- monoclinic Al6BeO10 (P21/c): MS2 formation energy -3.12 eV per atom; vs experiment: Al6BeO10 (phase not stated): formation enthalpy = -3.4258 eV/atom (298 K)